First-principles data

densified amorphous SiO2, one triplet O2 molecule, at one cell's bottleneck, in a ring of 10 Si and 10 O atoms, centred 1.98 Å from the nearest atom of the undisturbed glass, closest contact O to O 2.37 Å; r²SCAN+rVV10 (remark: not checked against measurements; the glass is a bond-switching model; the search can miss sites where the gas takes an electron or reacts); energy barrier for permeation from the gas phase to the highest saddle point on the most favourable path through the glass: 1.56 eV; diffusion barrier (highest point on the lowest-barrier path through the glass, relative to the lowest-energy site): 1.71 eV; change in the permeation barrier due to zero-point motion: 0.06 eV
porous OSG (SiCOH) network of composition Si27C18O45H54 with three Si atoms for every two methyl groups, one CH4 molecule, at the bottleneck in one periodic cell, closest contact 2.40 Å between H of the gas and H of the glass, opening centred 2.79 Å from the nearest atom of the undisturbed structure; rev-vdW-DF2 on r²SCAN+rVV10 geometries (remark: not checked against measurements; the glass is a bond-switching model; what the saddle joins is unconfirmed; one of the path's saddles is unconfirmed, so the barrier may be too low; a lower path may be missing; the top is approximate, as no saddle converged); energy barrier for permeation from the gas phase to the highest saddle point on the most favourable path through the glass: -0.11 eV; diffusion barrier (highest point on the lowest-barrier path through the glass, relative to the lowest-energy site): 0.17 eV